When Hf at infinite dilution in half-Heusler BiAuCa is calculated with r2SCAN+rVV10 (remark: it replaces Ca; with a chemical potential of -2.34 eV for the replaced atom), the enthalpy of dissolution of the solute from its elemental form is 0.20 eV.
We ran r2SCAN meta-GGA on Pd at infinite dilution in Ga8Co2Mn (Cmmm, no. 65) (remark: it replaces Co; with a chemical potential of -0.52 eV for the replaced atom) and found that its enthalpy of dissolution of the solute from its elemental form is -0.73 eV.
When a dilute B_Ge center in B20-type manganese monogermanide is calculated with r2SCAN meta-GGA (remark: with a chemical potential of 0.0 eV for the replaced atom), the enthalpy of dissolution of the solute from its elemental form is 1.33 eV.
We ran r2SCAN meta-GGA on Al at infinite dilution in GaV2C (P63/mmc, no. 194) (remark: it replaces Ga; with a chemical potential of -0.66 eV for the replaced atom) and found that its enthalpy of dissolution of the solute from its elemental form is -0.64 eV.
When Sb at infinite dilution in MnP-type platinum monosilicide is calculated with r2SCAN meta-GGA (remark: it replaces Si; with a chemical potential of -0.44 eV for the replaced atom), the enthalpy of dissolution of the solute from its elemental form is 1.28 eV.
We ran r2SCAN meta-GGA on a dilute Sn solute in purple plague (AuAl2) (Fm-3m) (remark: it replaces Al; with a chemical potential of -0.63 eV for the replaced atom) and found that its enthalpy of dissolution of the solute from its elemental form is 0.21 eV.
When Al at infinite dilution in ordered W0.5Mo0.5 (Fd-3m, no. 227) is calculated with r2SCAN meta-GGA (remark: it replaces W; with a chemical potential of 0.0 eV for the replaced atom), the enthalpy of dissolution of the solute from its elemental form is -0.28 eV.
We ran r2SCAN meta-GGA on Au at infinite dilution in tetragonal tungsten silicide (I4/mmm, no. 139) (remark: it replaces Si; with a chemical potential of -0.46 eV for the replaced atom) and found that its enthalpy of dissolution of the solute from its elemental form is 2.41 eV.
When a dilute Ti solute in Rh (Fm-3m) is calculated with r2SCAN meta-GGA (remark: it replaces Rh), the enthalpy of dissolution of the solute from its elemental form is -2.62 eV, the solution enthalpy at the solid solubility limit is 0.21 eV, the volume change is 1.0 Å³ per solute atom and the binding energy Eb of the most strongly bound adjacent solute–vacancy pair is -0.15 eV.
When Al at infinite dilution in niobium metal (Nb) is calculated with r2SCAN meta-GGA (remark: it replaces Nb), the enthalpy of dissolution of the solute from its elemental form is -0.75 eV, the solution enthalpy at the solid solubility limit is 0.29 eV, the volume change is -2.4 Å³ per solute atom and the binding energy Eb of the most strongly bound adjacent solute–vacancy pair is 0.35 eV.
We ran r2SCAN meta-GGA on Cu at infinite dilution in Ti6C2O (P42/mnm, no. 136) (remark: it replaces Ti; with a chemical potential of -0.11 eV for the replaced atom) and found that its enthalpy of dissolution of the solute from its elemental form is 2.42 eV.
We ran r2SCAN meta-GGA on Sn at infinite dilution in molybdenum (Mo) (remark: it replaces Mo) and found that its enthalpy of dissolution of the solute from its elemental form is 0.60 eV, its solution enthalpy at the solid solubility limit is 0.60 eV, its volume change is 3.9 Å³ per solute atom and its binding energy Eb of the most strongly bound adjacent solute–vacancy pair is 0.59 eV.